{"compound": "MgO", "system": "interstitial Fe (Fe_{i}), q = +3, S = 5/2, without phonon–carrier scattering, n_def = 1×10²⁰ cm⁻³", "method": "HSE06 (partly with r2SCAN force constants) + T-matrix and Boltzmann transport", "remark": "the same calculation in r2SCAN missed its lab check on dopants that give free carriers; the defect's scattering is probably a little low; leaves out scattering by the defect's spin or reorientation", "lattice thermal conductivity at 300 K with defect scattering from force-constant changes only (defect mass neglected) [W/m·K]": 30.6}
{"compound": "corundum (Al2O3)", "system": "interstitial F (F_{i}), 1E20 defects/cc, defect charge +1, free-carrier scattering off", "method": "HSE06 (partly with r2SCAN force constants) + T-matrix and Boltzmann transport", "remark": "the same calculation in r2SCAN missed its lab check on dopants that give free carriers; the defect's scattering is probably a little low; may not be converged in the phonon mesh", "300 K lattice thermal conductivity k_⊥c [W/m·K]": 27.4, "lattice contribution to the thermal conductivity in the c direction at 300 K [W/m·K]": 29.7}
{"compound": "GaN", "system": "substitutional Nb on the Ga site (Nb_{Ga}), charge state +1, 1 unpaired electron, free-carrier scattering neglected, defect concentration 1×10²⁰ cm⁻³, directionally averaged", "method": "PBEsol (partly with r2SCAN force constants) + T-matrix and Boltzmann transport", "remark": "the same calculation in r2SCAN missed its lab check on dopants that give free carriers; the defect's scattering is probably a little low; leaves out scattering by the defect's spin or reorientation; from a small supercell, whose images affect the defect strongly; sensitive to a small gap between the defect's levels", "lattice thermal conductivity at 300 K with defect scattering from force-constant changes only [W/m·K]": 110}
{"compound": "ZnO", "system": "interstitial N (N_{i}), orientation-averaged, defect charge +1, spin moment 2 μ_B, neglecting scattering by free electrons and holes", "method": "r2SCAN + T-matrix and Boltzmann transport", "remark": "this method missed its lab check on dopants that give free carriers; the defect's scattering is probably a little low; leaves out scattering by the defect's spin or reorientation; rough, as an atom is too loosely held to be harmonic", "300 K lattice thermal conductivity at a defect density of 1E17 cm-3 [W/m·K]": 48.1, "lattice thermal conductivity at 300 K for a defect concentration of 1 × 10¹⁸ cm⁻³ [W/m·K]": 47.9, "lattice thermal conductivity (LTC) with 1 × 10^19 defects/cm^3 at T = 300 K [W/m·K]": 46.0, "κ_L at 300 K with 1 × 10²⁰ defects/cm³ [W/m·K]": 35.7, "phononic thermal conductivity at 300 K with 1 × 10²¹ defects per cubic centimetre [W/m·K]": 17.7}
{"compound": "zinc-blende AlP", "space_group": "F-43m", "system": "substitutional Ru on the Al site (Ru_{Al}), 1E20 defects/cc, defect charge +1, free-carrier scattering off", "method": "PBEsol (partly with r2SCAN force constants) + T-matrix and Boltzmann transport", "remark": "the same calculation in r2SCAN missed its lab check on dopants that give free carriers; the defect's scattering is probably a little low", "LTC at 300 K with a 20 nm boundary MFP [W/m·K]": 9.20, "LTC at 300 K with a 100 nm boundary MFP [W/m·K]": 17.3, "LTC at 300 K with a 1000 nm boundary MFP [W/m·K]": 28.1}
{"compound": "zinc-blende ZnSe", "space_group": "F-43m", "system": "Ga on Zn's site, charge +1, no free-carrier scattering, 1e20 defects/cm³", "method": "r2SCAN + T-matrix and Boltzmann transport", "remark": "this method missed its lab check on dopants that give free carriers", "lattice thermal conductivity at 300 K with defect scattering from the mass difference only [W/m·K]": 18.2}
{"compound": "GaInZnO4", "space_group": "R3m", "system": "interstitial Al (Al_{i}), ordered structure, charge state +3, phonon-carrier scattering neglected, directionally averaged", "method": "HSE06 (partly with r2SCAN force constants) + T-matrix and Boltzmann transport", "remark": "the same calculation in r2SCAN missed its lab check on dopants that give free carriers; the defect's scattering is probably a little low; the real, disordered material conducts heat much less well", "300 K lattice thermal conductivity at a defect density of 1E17 cm-3 [W/m·K]": 24.6, "lattice thermal conductivity at 300 K for a defect concentration of 1 × 10¹⁸ cm⁻³ [W/m·K]": 24.3, "lattice thermal conductivity (LTC) with 1 × 10^19 defects/cm^3 at T = 300 K [W/m·K]": 22.4, "κ_L at 300 K with 1 × 10²⁰ defects/cm³ [W/m·K]": 15.1, "phononic thermal conductivity at 300 K with 1 × 10²¹ defects per cubic centimetre [W/m·K]": 6.94}
{"compound": "InAs", "system": "substitutional Mn on the In site (Mn_{In}), q = -1, 5 unpaired spins, without phonon-carrier scattering", "method": "PBEsol (partly with r2SCAN force constants) + T-matrix and Boltzmann transport", "remark": "the same calculation in r2SCAN missed its lab check on dopants that give free carriers; the defect's scattering is probably a little low; leaves out scattering by the defect's spin or reorientation; the change in the bonds probably reaches beyond the atoms calculated; the host's gap nearly or wholly closes in this functional", "300 K lattice thermal conductivity at a defect density of 1E17 cm-3 [W/m·K]": 20.8, "lattice thermal conductivity at 300 K for a defect concentration of 1 × 10¹⁸ cm⁻³ [W/m·K]": 20.7, "lattice thermal conductivity (LTC) with 1 × 10^19 defects/cm^3 at T = 300 K [W/m·K]": 19.8, "κ_L at 300 K with 1 × 10²⁰ defects/cm³ [W/m·K]": 15.1, "phononic thermal conductivity at 300 K with 1 × 10²¹ defects per cubic centimetre [W/m·K]": 7.59}
{"compound": "diamond cubic Si", "space_group": "Fd-3m", "system": "Mn on Si's site, charge +1, 2 unpaired electrons, no free-carrier scattering", "method": "HSE06 (partly with r2SCAN force constants) + T-matrix and Boltzmann transport", "remark": "the same calculation in r2SCAN missed its lab check on dopants that give free carriers; leaves out scattering by the defect's spin or reorientation; from a small supercell, whose images affect the defect strongly", "300 K lattice thermal conductivity at a defect density of 1E17 cm-3 [W/m·K]": 173, "lattice thermal conductivity at 300 K for a defect concentration of 1 × 10¹⁸ cm⁻³ [W/m·K]": 168, "lattice thermal conductivity (LTC) with 1 × 10^19 defects/cm^3 at T = 300 K [W/m·K]": 140, "κ_L at 300 K with 1 × 10²⁰ defects/cm³ [W/m·K]": 76.5}
{"compound": "c-boron nitride", "system": "substitutional Cu on the B site, q = -1, 1 unpaired spin, without phonon-carrier scattering", "method": "r2SCAN + T-matrix and Boltzmann transport", "remark": "this method missed its lab check on dopants that give free carriers; the defect's scattering is probably a little low; leaves out scattering by the defect's spin or reorientation; rough, as it's largely extrapolated to long waves; rough, as its electronic state depends on the k-points; the force constants are rough", "phononic thermal conductivity at 300 K with 1 × 10²¹ defects per cubic centimetre [W/m·K]": 82.1}
{"compound": "monoclinic HfO2", "system": "substitutional As on the O site (As_{O}), threefold-coordinated O site, charge state +5, As relaxed off-site into an interstitial–vacancy-like configuration, free-carrier scattering neglected, defect concentration 1×10²⁰ cm⁻³, lattice parameters a < b < c", "method": "PBEsol (partly with r2SCAN force constants) + T-matrix and Boltzmann transport", "remark": "the same calculation in r2SCAN missed its lab check on dopants that give free carriers; the defect's scattering is probably a little low; the host's anharmonic force constants fit less well than usual", "κ_ph (∥ a, 300 K) [W/m·K]": 8.46, "κ_L along b at 300 K [W/m·K]": 9.15, "lattice thermal conductivity perpendicular to the ab plane at 300 K [W/m·K]": 7.45}
{"compound": "GaAs", "system": "substitutional Ni on the Ga site (Ni_{Ga}), charge q = 0, 2S = 3, n_def = 1×10²⁰ cm⁻³", "method": "r2SCAN + T-matrix and Boltzmann transport", "remark": "this method missed its lab check; leaves out scattering by the defect's spin or reorientation", "LTC at 300 K with a 20 nm boundary MFP [W/m·K]": 6.59, "LTC at 300 K with a 100 nm boundary MFP [W/m·K]": 14.4, "LTC at 300 K with a 1000 nm boundary MFP [W/m·K]": 26.3}
{"compound": "zinc-blende SiC", "system": "interstitial Co (Co_{i}), 1E20 defects/cc, defect charge -1, free-carrier scattering off", "method": "PBEsol (partly with r2SCAN force constants) + T-matrix and Boltzmann transport", "remark": "the same calculation in r2SCAN missed its lab check on dopants that give free carriers; the defect's scattering is probably a little low; may not be converged in the phonon mesh", "LTC at 300 K with a 20 nm boundary MFP [W/m·K]": 29.8, "LTC at 300 K with a 100 nm boundary MFP [W/m·K]": 64.6, "LTC at 300 K with a 1000 nm boundary MFP [W/m·K]": 107}
{"compound": "wurtzite AlN", "space_group": "P63mc", "system": "Ru on Al's site, charge -2, 3 unpaired electrons, no free-carrier scattering, 1e20 defects/cm³, averaged over directions", "method": "HSE06 (partly with r2SCAN force constants) + T-matrix and Boltzmann transport", "remark": "the same calculation in r2SCAN missed its lab check on dopants that give free carriers; the defect's scattering is probably a little low; leaves out scattering by the defect's spin or reorientation", "lattice thermal conductivity at 300 K with defect scattering from force-constant changes only [W/m·K]": 150}
{"compound": "Ge", "system": "Te at a substitutional site (Te_{Ge}), neutral, defect concentration 1 × 10²⁰ cm⁻³", "method": "r2SCAN + T-matrix and Boltzmann transport", "remark": "this method missed its lab check; sensitive to a small gap between the defect's levels", "LTC at 300 K with a 20 nm boundary MFP [W/m·K]": 6.80, "LTC at 300 K with a 100 nm boundary MFP [W/m·K]": 12.7, "LTC at 300 K with a 1000 nm boundary MFP [W/m·K]": 20.9}
{"compound": "GaSb", "system": "interstitial Cu (Cu_{i}), 1E20 defects/cc, defect charge +1, free-carrier scattering off", "method": "PBEsol (partly with r2SCAN force constants) + T-matrix and Boltzmann transport", "remark": "the same calculation in r2SCAN missed its lab check on dopants that give free carriers; the defect's scattering is probably a little low; the host's gap nearly or wholly closes in this functional", "LTC at 300 K with a 20 nm boundary MFP [W/m·K]": 3.33, "LTC at 300 K with a 100 nm boundary MFP [W/m·K]": 6.50, "LTC at 300 K with a 1000 nm boundary MFP [W/m·K]": 12.1}
{"compound": "wurtzite BeO", "system": "substitutional B on the O site (B_{O}), 1E20 defects/cc, defect charge -3, free-carrier scattering off", "method": "r2SCAN + T-matrix and Boltzmann transport", "remark": "this method missed its lab check on dopants that give free carriers; the defect's scattering is probably a little low", "300 K lattice thermal conductivity k_⊥c [W/m·K]": 137, "lattice contribution to the thermal conductivity in the c direction at 300 K [W/m·K]": 135}
{"compound": "rutile SnO2", "space_group": "P42/mnm", "system": "Mg on Sn's site, charge -1, 1 unpaired electron, no free-carrier scattering, averaged over directions", "method": "PBEsol (partly with r2SCAN force constants) + T-matrix and Boltzmann transport", "remark": "the same calculation in r2SCAN missed its lab check on dopants that give free carriers; the defect's scattering is probably a little low; leaves out scattering by the defect's spin or reorientation; the change in the bonds probably reaches beyond the atoms calculated; sensitive to a small gap between the defect's levels", "300 K lattice thermal conductivity at a defect density of 1E17 cm-3 [W/m·K]": 38.3, "lattice thermal conductivity at 300 K for a defect concentration of 1 × 10¹⁸ cm⁻³ [W/m·K]": 38.2, "lattice thermal conductivity (LTC) with 1 × 10^19 defects/cm^3 at T = 300 K [W/m·K]": 36.4, "κ_L at 300 K with 1 × 10²⁰ defects/cm³ [W/m·K]": 26.8, "phononic thermal conductivity at 300 K with 1 × 10²¹ defects per cubic centimetre [W/m·K]": 11.8}
{"compound": "bixbyite In2O3", "space_group": "Ia-3", "system": "Mo on In's site, C2-symmetric In site, charge +2, 1 unpaired electron, no free-carrier scattering, 1e20 defects/cm³", "method": "r2SCAN + T-matrix and Boltzmann transport", "remark": "this method missed its lab check on dopants that give free carriers; the defect's scattering is probably a little low; leaves out scattering by the defect's spin or reorientation", "lattice thermal conductivity at 300 K with defect scattering from force-constant changes only [W/m·K]": 12.1}
{"compound": "beta-Ga2O3", "system": "substitutional Mo on the Ga site (Mo_{Ga}), tetrahedrally coordinated Ga site, q = +1, 2 unpaired spins, no phonon–free-carrier scattering, defect density 1×10^20 cm^-3, orientationally averaged", "method": "HSE06 (partly with r2SCAN force constants) + T-matrix and Boltzmann transport", "remark": "the same calculation in r2SCAN missed its lab check on dopants that give free carriers; the defect's scattering is probably a little low; leaves out scattering by the defect's spin or reorientation", "LTC at 300 K with a 20 nm boundary MFP [W/m·K]": 4.90, "LTC at 300 K with a 100 nm boundary MFP [W/m·K]": 7.04, "LTC at 300 K with a 1000 nm boundary MFP [W/m·K]": 9.67}
{"compound": "monoclinic ZrO2", "system": "substitutional As on the O site (As_{O}), mean over crystal directions, net defect charge +5, arsenic displaced on relaxation to a quasi-interstitial position by the empty threefold oxygen site, scattering by free electrons and holes omitted", "method": "r2SCAN + T-matrix and Boltzmann transport", "remark": "this method missed its lab check on dopants that give free carriers; the defect's scattering is probably a little low; the host's anharmonic force constants fit less well than usual", "300 K lattice thermal conductivity at a defect density of 1E17 cm-3 [W/m·K]": 10.8, "lattice thermal conductivity at 300 K for a defect concentration of 1 × 10¹⁸ cm⁻³ [W/m·K]": 10.7, "lattice thermal conductivity (LTC) with 1 × 10^19 defects/cm^3 at T = 300 K [W/m·K]": 10.0, "κ_L at 300 K with 1 × 10²⁰ defects/cm³ [W/m·K]": 7.06, "phononic thermal conductivity at 300 K with 1 × 10²¹ defects per cubic centimetre [W/m·K]": 3.24}
{"compound": "ZnTe", "system": "substitutional Al on the Zn site (Al_{Zn}), q = +1, without phonon-carrier scattering", "method": "r2SCAN + T-matrix and Boltzmann transport", "remark": "this method missed its lab check on dopants that give free carriers; the defect's scattering is probably a little low", "300 K lattice thermal conductivity at a defect density of 1E17 cm-3 [W/m·K]": 18.1, "lattice thermal conductivity at 300 K for a defect concentration of 1 × 10¹⁸ cm⁻³ [W/m·K]": 18.1, "lattice thermal conductivity (LTC) with 1 × 10^19 defects/cm^3 at T = 300 K [W/m·K]": 17.9, "κ_L at 300 K with 1 × 10²⁰ defects/cm³ [W/m·K]": 16.3, "phononic thermal conductivity at 300 K with 1 × 10²¹ defects per cubic centimetre [W/m·K]": 10.6}
{"compound": "AlSb", "space_group": "F-43m", "system": "S on Sb's site, charge +1, no free-carrier scattering, 1e20 defects/cm³", "method": "PBEsol (partly with r2SCAN force constants) + T-matrix and Boltzmann transport", "remark": "the same calculation in r2SCAN missed its lab check on dopants that give free carriers", "lattice thermal conductivity at 300 K with defect scattering from the mass difference only [W/m·K]": 28.0}
{"compound": "beta-Si3N4", "system": "substitutional Sr on the Si site (Sr_{Si}), charge state -2, off-site Sr (interstitial–vacancy-like), free-carrier scattering neglected, directionally averaged", "method": "r2SCAN + T-matrix and Boltzmann transport", "remark": "this method missed its lab check on dopants that give free carriers; the defect's scattering is probably a little low; rough, as it's largely extrapolated to long waves; this method makes the pure crystal's conductivity far too high", "phononic thermal conductivity at 300 K with 1 × 10²¹ defects per cubic centimetre [W/m·K]": 21.3}